Compound & Symmetry & Case & Theory & Remark & Surface formation energy [J m-2] \\
\hline
Ba4Zn2In & R-3m & (10-11) surface, 9.8 Å film & r2SCAN+SOC & - & 0.29 \\
HfNi4P2 & P42/mnm & (001) surface, 3.5 Å film & r2SCAN+rVV10 & - & 2.32 \\
Ca4PbTe5 & I4/mmm & (110) surface, 9.5 Å film & LDA & doubtful: it includes the strain energy of another functional's geometry & 0.43 \\
(010) Mo$_{2}$Ti$_{2}$CN surface & No. 44 & 4.2 Å thick & PBEsol & - & 2.17 \\